MgPdZn2 (I4/mmm)
functional: DFT (r2SCAN)
magnetic moment: 0.00 μ_B/atom

Bi7WSi8O28 (P1, No. 1)
functional: DFT (r2SCAN)
remark: the magnetic order is undecided
magnetic moment: 0.07 μ_B/atom